Computed values

## ordered ZnS₀.₆Se₀.₄ (Cm), neutral S_Se defect (site 2 of 2), 30-atom supercell, elemental reference states
PBE+D3(BJ) results
remark: doubtful: it includes the strain energy of another functional's geometry
formation energy E_f: -0.46 eV

## CsCu₂I₃ (Cmcm), neutral Csᵢ defect, 24-atom supercell, elemental reference states
DFT (LDA) results
remark: doubtful: it includes the strain energy of another functional's geometry
formation energy E_f: -0.52 eV